Calculations on La on Zr's site in monoclinic ZrO2 (P21/c) (charge +1, spin 1, about C1 symmetry, nucleus: Zr with 7 O at 2.03 to 2.33 Å, 3.96 Å from the atom with the most spin) with PBEsol on HSE06 geometries (remark: a lower, rearranged state exists; the isotropic part is numerically unsure by about 3 MHz; the isotropic part lacks core polarization) yield a ⁹¹Zr isotropic hyperfine coupling constant of -2.21 MHz.